crystal, space group, system, method, remark, result
CaNi2O4, I41/a, -, DFT (PBE), -, volume per atom 12 Å^3/atom
Ge2Si3, C2/m, -, DFT (PBEsol), -, formation energy from the elements 0.0 eV/atom
MnP-type cobalt monophosphide, -, "(001) surface plane, 8.2 Å slab", revPBE, doubtful: it includes the strain energy of another functional's geometry, surface energy σ 1.3 J m-2
rock-salt lutetium monosulfide, -, "(110) surface plane, 9.4 Å slab", MACE-MPA-0 (machine-learned potential), -, surface energy σ 0.9 J m-2
KRbAgAlF6, F-43m, "neutral Ag monovacancy, 40 atoms per supercell", DFT (PBEsol), -, average outward displacement of the defect's nearest neighbors 0.042 angstrom; largest atomic shift in the host crystal 0.348 angstrom
TiGeSi, -, "(010) film, about 9 Å thick (on the ordered crystal's own axes), with C for the outermost Ge", r2SCAN meta-GGA, -, density of states within about 0.2 eV of the Fermi energy 0.493 states/eV per atom
stannic selenide, -, "Ga-on-Sn substitution in a sheet, 1 in every 12 substituted", DFT (PBEsol), -, calculated largest energy gap near the Fermi level 0.643 eV; calculated E_gap (HOMO-LUMO) 0.000 eV
tricobalt tetraselenide, -, "(001) surface slab, ~11 Å thick, outermost Se replaced by Te", r2SCAN meta-GGA, -, workfunction 4.7 eV
Cu2ClI, Pmc21, -, DFT (PBE), -, volume per atom 24 Å^3/atom
Sb2Se2Te, -, "neutral Sb monovacancy (next to 3 Se and 3 Te) in a sheet, 35 atoms per supercell", DFT-LDA, doubtful, workfunction 5.2 eV
boron monoarsenide, P63/mmc, "two-dimensional crystal, 1 monolayer", rev-vdW-DF2, -, E_vac − E_CBM 4.3 eV
Ta2NbC3, Immm, "(010) surface plane, 9.0 Å slab", DFT (PBE), -, workfunction 3.5 eV